Simulation summary

formula  system  theory  ground-state partial charge on C from Bader analysis [e]  Q_Bader of C (final state, incl. core-hole charge) [e]  screening electrons gained by the adsorbate with the core hole (Bader count, which overstates charge transfer)  initial-state ΔBE(C 1s) range across like atoms (max − min) [eV]
clean monoclinic HfO2(-111) slab  C atom (bonded to 3 H and Si; one of 3 alike) of intact adsorbed SiMe3(OMe), at a coverage of 0.76/nm²  r²SCAN on r²SCAN+rVV10 geometries  -0.70  -1.39  0.08  0.59